{"compound": "CsFO7P2Si", "space_group": "#4", "method": "DFT (r2SCAN)", "effective mass of electrons [m_e]": 0.54}
{"compound": "K4Nb2O23Si8", "space_group": "#2", "method": "DFT (r2SCAN)", "effective mass of electrons [m_e]": 23.00}